DFT results

crystal  system  method  remark  result
tetragonal magnesium difluoride  point defect Liᵢ  DD-RSH-CAM  a lower state may be missing; a further charge may be stable; this method missed its lab check  upper limit of the stable charge-state range 1 e; lowest value of q among the stable charge states 0.00 e
zinc-blende aluminium antimonide  point defect Na_Al  HSE06  a further charge may be stable  upper limit of the stable charge-state range 0.00 e; lowest value of q among the stable charge states -2 e
monoclinic hafnium dioxide  point defect Ca_Hf  DD-RSH-CAM  -  upper limit of the stable charge-state range 2 e; lowest value of q among the stable charge states -2 e
zinc-blende boron monophosphide  point defect Ruᵢ  DD-RSH-CAM  a lower state may be missing; a charge may not be stable; this method missed its lab check  upper limit of the stable charge-state range 2 e